{"formula": "cotunnite-type SrH2", "sg": "Pnma", "xc": "derived from AMSET without the carriers' screening of phonons (r2SCAN's bands fitted to HSE06's, with spin-orbit coupling), and from the phonons' Boltzmann equation (r2SCAN)", "ZT_max (p-type, T = 900 K, κph scaled from 300 K)": 0.12}
{"formula": "hexagonal B1 O3 Sb1 Sr3", "sg": "P63/mmc", "xc": "derived from AMSET without the carriers' screening of phonons (r2SCAN's bands fitted to HSE06's, with spin-orbit coupling), and from the phonons' Boltzmann equation (r2SCAN+rVV10)", "ZT_max (p-type, T = 900 K, κph scaled from 300 K)": 0.256}
{"formula": "MgZn7O8", "sg": "P3m1", "xc": "derived from AMSET without the carriers' screening of phonons (r2SCAN's bands fitted to HSE06's, with spin-orbit coupling), and from the phonons' Boltzmann equation (r2SCAN)", "ZT_max (p-type, T = 900 K, κph scaled from 300 K)": 0.073}
{"formula": "Al4C2SeS", "sg": "I-4", "xc": "derived from AMSET without the carriers' screening of phonons (r2SCAN's bands fitted to HSE06's, with spin-orbit coupling), and from the phonons' Boltzmann equation (r2SCAN)", "ZT_max (p-type, T = 900 K, κph scaled from 300 K)": 0.205}
{"formula": "orthorhombic Mg7 N6 Si1", "sg": "Ibam", "xc": "derived from AMSET without the carriers' screening of phonons (r2SCAN's bands fitted to HSE06's, with spin-orbit coupling), and from the phonons' Boltzmann equation (r2SCAN)", "ZT_max (p-type, T = 900 K, κph scaled from 300 K)": 0.062}
{"formula": "tetragonal Al2 S2 Te1", "sg": "I41md", "xc": "derived from AMSET without the carriers' screening of phonons (r2SCAN's bands fitted to HSE06's, with spin-orbit coupling), and from the phonons' Boltzmann equation (r2SCAN+rVV10)", "ZT_max (p-type, T = 900 K, κph scaled from 300 K)": 0.145}
{"formula": "orthorhombic Bi1 La1 Se3", "sg": "Cmcm", "xc": "derived from AMSET without the carriers' screening of phonons (r2SCAN's bands fitted to HSE06's, with spin-orbit coupling), and from the phonons' Boltzmann equation (r2SCAN+rVV10)", "ZT_max (p-type, T = 900 K, κph scaled from 300 K)": 0.53}
{"formula": "BaIn4Se7", "sg": "Pmn21", "xc": "derived from AMSET without the carriers' screening of phonons (r2SCAN's bands fitted to HSE06's, with spin-orbit coupling), and from the phonons' Boltzmann equation (r2SCAN+rVV10)", "ZT_max (p-type, T = 900 K, κph scaled from 300 K)": 0.572}
{"formula": "rhombohedral Bi3 In1 S6", "sg": "R3m", "xc": "derived from AMSET without the carriers' screening of phonons (r2SCAN's bands fitted to HSE06's, with spin-orbit coupling), and from the phonons' Boltzmann equation (r2SCAN+rVV10)", "ZT_max (p-type, T = 900 K, κph scaled from 300 K)": 0.36}
{"formula": "La3AlS6", "sg": "Cmc21", "xc": "derived from AMSET without the carriers' screening of phonons (r2SCAN's bands fitted to HSE06's, with spin-orbit coupling), and from the phonons' Boltzmann equation (r2SCAN)", "ZT_max (p-type, T = 900 K, κph scaled from 300 K)": 0.178}